Calculated properties

At the HSE06 level, Os_Ga in zinc blende GaP (space group F-43m) (charge 0, spin 1/2, about C3v symmetry, nucleus: Ga with 4 P at 2.36 Å, 7.78 Å from the atom with the most spin, mean of 3 alike) shows a Voronoi spin population of the atom of 0.004 electrons, a site-projected net spin of s character (PAW sphere) of 0.001 electrons, a p-orbital spin population in the atom's PAW sphere of 0.002 electrons and an integrated d spin density inside the atomic PAW sphere of 0.001 electrons.
According to PBEsol on HSE06 geometries, N on O's site next to Y on La's site in hexagonal La2O3 (space group P-3m1) (charge 0, spin 1/2, on the O site with 6 La at a mean 2.73 Å, about Cs symmetry, nucleus: La with 6 O at 2.35 to 2.73 Å and 1 N at 2.87 Å, 2.87 Å from the atom with the most spin) has a Voronoi spin population of the atom of -0.001 electrons.